{"formula": "CoLaMg2Sr", "sg": "P4/mmm", "xc": "r²SCAN", "Drude plasma frequency [eV]": 3.02, "Fermi-surface rms average of v_F [×10⁵ m/s]": 4.35, "interconnect figure of merit ρλ [×10⁻¹⁶ Ω m²]": 25.1, "minimum unscreened plasma frequency [eV]": 2.46, "maximum Drude plasma frequency [eV]": 3.90, "best-axis ρλ [×10⁻¹⁶ Ω m²]": 15.3}
{"formula": "GdIn2Ni", "sg": "Cmcm", "xc": "r²SCAN", "Drude plasma frequency [eV]": 3.68, "Fermi-surface rms average of v_F [×10⁵ m/s]": 5.03, "interconnect figure of merit ρλ [×10⁻¹⁶ Ω m²]": 19.5, "minimum unscreened plasma frequency [eV]": 3.50, "maximum Drude plasma frequency [eV]": 3.97, "best-axis ρλ [×10⁻¹⁶ Ω m²]": 17.2}
{"formula": "Y3Mg7Ir4", "sg": "C2/m", "xc": "r²SCAN", "Drude plasma frequency [eV]": 3.26, "Fermi-surface rms average of v_F [×10⁵ m/s]": 4.36, "interconnect figure of merit ρλ [×10⁻¹⁶ Ω m²]": 22.0, "minimum unscreened plasma frequency [eV]": 2.79, "maximum Drude plasma frequency [eV]": 3.52, "best-axis ρλ [×10⁻¹⁶ Ω m²]": 18.2}
{"formula": "Pt6Rh2Zn", "sg": "C2/m", "xc": "r²SCAN", "Drude plasma frequency [eV]": 4.18, "Fermi-surface rms average of v_F [×10⁵ m/s]": 3.05, "interconnect figure of merit ρλ [×10⁻¹⁶ Ω m²]": 9.86, "minimum unscreened plasma frequency [eV]": 3.61, "maximum Drude plasma frequency [eV]": 4.62, "best-axis ρλ [×10⁻¹⁶ Ω m²]": 8.47}
{"formula": "Mn2TiV", "sg": "P4/mmm", "xc": "r²SCAN", "Drude plasma frequency [eV]": 4.86, "Fermi-surface rms average of v_F [×10⁵ m/s]": 3.86, "interconnect figure of merit ρλ [×10⁻¹⁶ Ω m²]": 9.38, "minimum unscreened plasma frequency [eV]": 4.75, "maximum Drude plasma frequency [eV]": 5.06, "best-axis ρλ [×10⁻¹⁶ Ω m²]": 8.17}
{"formula": "AgMg5Pt4", "sg": "P4/mmm", "xc": "r²SCAN", "Drude plasma frequency [eV]": 6.55, "Fermi-surface rms average of v_F [×10⁵ m/s]": 10.8, "interconnect figure of merit ρλ [×10⁻¹⁶ Ω m²]": 13.5, "minimum unscreened plasma frequency [eV]": 5.80, "maximum Drude plasma frequency [eV]": 7.83, "best-axis ρλ [×10⁻¹⁶ Ω m²]": 11.0}
{"formula": "Sr2Pt5B4", "sg": "C2/m", "xc": "r²SCAN", "Drude plasma frequency [eV]": 3.23, "Fermi-surface rms average of v_F [×10⁵ m/s]": 5.26, "interconnect figure of merit ρλ [×10⁻¹⁶ Ω m²]": 26.6, "minimum unscreened plasma frequency [eV]": 2.07, "maximum Drude plasma frequency [eV]": 3.76, "best-axis ρλ [×10⁻¹⁶ Ω m²]": 18.8}
{"formula": "Al6MnTi", "sg": "P4/mmm", "xc": "r²SCAN", "Drude plasma frequency [eV]": 2.62, "Fermi-surface rms average of v_F [×10⁵ m/s]": 3.69, "interconnect figure of merit ρλ [×10⁻¹⁶ Ω m²]": 29.1, "minimum unscreened plasma frequency [eV]": 1.23, "maximum Drude plasma frequency [eV]": 3.09, "best-axis ρλ [×10⁻¹⁶ Ω m²]": 21.4}